First-principles data

At the LDA level, Mg4GeSe5 (space group I4/m) (+1% biaxial strain in the (001) plane) shows an E_strained − E_unstrained of 1.875 meV/atom and an average of the two in-plane principal stresses (tension taken as positive) of 1.536 GPa.
According to PBEsol, AcScTeO6 (space group P312) (remark: without LO-TO splitting) has a highest optical phonon frequency at Γ of 674 cm-1.